First-principles data

According to GGA-PBE, Zr2HfN3 [C2/m] (atomic ordering with C2/m symmetry) has a mean density of states in a window of roughly ±0.4 eV centred on EF of 0.314 states/eV per atom.

According to GGA-PBEsol, Zr5HfN6 [P-6m2] (under biaxial strain of +3.6% in the (10-10) plane) has a mean density of states in a window of roughly ±0.4 eV centred on EF of 0.316 states/eV per atom, an energy relative to the unstrained structure of 50.09 meV per atom and an average in-plane stress (tensile positive) of 17.94 GPa.